ωB97X-D3(BJ) gives gaseous SbCl3(PMe3) (name: trichloro(trimethylphosphine)antimony) a Hirshfeld charge of the antimony atom of 0.43 e, a Hirshfeld atomic charge of each Cl of -0.28 e and a q_Hirshfeld(PMe3) of 0.41 e.
ωB97X-D3(BJ) gives gaseous SbH2(OSiMe3) (name: dihydrido(trimethylsiloxo)antimony) a Hirshfeld charge of the antimony atom of 0.37 e, a partial charge (Hirshfeld) per terminal H on the central Sb of -0.06 e and a Hirshfeld q(OSiMe3) of -0.24 e.